First-principles data

PBE run on anatase (titanium dioxide), ε_[110] = -2%, uniaxial finished: E_strained − E_unstrained = 2.459 meV/atom, σ_uniaxial (tensile > 0) = -3.178 GPa
WC run on GeSi5 in P3m1, -2% biaxial strain in the (0001) plane finished: calculated minimum vertical band gap = 1.000 eV
PBEsol run on Al2AsSb in P3m1, -3% biaxial strain in the (0001) plane, other dimensions held (remark: without LO-TO splitting) finished: highest-frequency Γ mode without LO–TO splitting = 391 cm-1
PBE run on GaIn3O6 in Cm finished: atomic volume = 13 Å^3/atom
r2SCAN run on Bi₂RuFeO₆ in #146, [0001] axis strained by +3.6%, remaining dimensions unchanged finished: magnetic moment = 0.5 μB per atom
PET-OMat-S (machine-learned potential) run on ZrTi₂N₃ in #69 finished: atomic volume = 11 Å^3/atom
PBEsol run on MgTa2O6 in P42/mnm, at 8 GPa finished: ΔV/V0 = -3.807 %
PET-OMat-S (machine-learned potential) run on CrNbVN₃ in #189 finished: atomic volume = 10 Å^3/atom
MACE-MPA-0 (machine-learned potential) run on boron nitride in #216, (001) biaxial strain, ε∥ = +2%, ε⊥ = 0 finished: E_strained − E_unstrained = 13.88 meV/atom, average in-plane stress (tensile positive) = 18.49 GPa
rev-vdW-DF2 run on In₂ClI in #38 finished: orientationally averaged effective hole mass (harmonic average) = 0.324 m₀
r2SCAN run on rhodium aluminide in #221, in the NiAl lattice finished: average DOS within approximately ±0.2 eV of the Fermi level = 0.185 states/eV per atom, Fermi velocity averaged over the Fermi surface = 7.154 10⁵ m/s
PET-OMat-S (machine-learned potential) run on SnSiC₂ in #156 finished: E_f = 0.4 eV atom⁻¹
PBEsol run on MoSSe, free-standing 2D crystal, +3% equibiaxial in-plane strain finished: electron affinity = 4.4 eV
HSE06 run on ZrTiS₆, free-standing 2D crystal, +1.5% equibiaxial in-plane strain finished: calculated bandgap energy = 1.6 eV
PBE run on NiCu in Pmmn (remark: doubtful) finished: average DOS within approximately ±0.4 eV of the Fermi level = 0.967 states/eV per atom, DOS spin polarization near EF = -27.29 %
HSE06 run on Mg₂SSe in #166 finished: calculated bandgap energy = 2.9 eV
rigid-ion Morse (force field) run on SnGeSi₂O₈ in #47, under biaxial strain of +2% in the (001) plane finished: E_strained − E_unstrained = 14.66 meV/atom, average in-plane stress (tensile positive) = 11.91 GPa
LDA run on FeCoB2 in I-4m2 finished: magnetic moment = 0.4 μB per atom
PBE run on WMoO₆ in #11, ε_[001] = -3%, uniaxial finished: orientationally averaged effective hole mass (harmonic average) = 1.738 m₀
PBEsol run on TiNbSi₄ in #38, ε_[001] = +1.5%, uniaxial finished: average DOS within approximately ±0.2 eV of the Fermi level = 0.425 states/eV per atom, E_strained − E_unstrained = 1.782 meV/atom, σ_uniaxial (tensile > 0) = 2.570 GPa
PBE run on TiTaRu₂ in #123 finished: atomic volume = 15 Å^3/atom
r2SCAN run on YSc₄Al₂N₇ in #107, under biaxial strain of -2.4% in the (100) plane finished: E_strained − E_unstrained = 20.28 meV/atom, average in-plane stress (tensile positive) = -12.24 GPa
GFN1-xTB (tight binding) run on cubic boron arsenide finished: bulk modulus K = 158 GPa [observed: bulk modulus 148 GPa (cubic)]
PBEsol run on TiNi₂Cu in #225 finished: average DOS within approximately ±0.2 eV of the Fermi level = 0.918 states/eV per atom, Fermi velocity averaged over the Fermi surface = 3.325 10⁵ m/s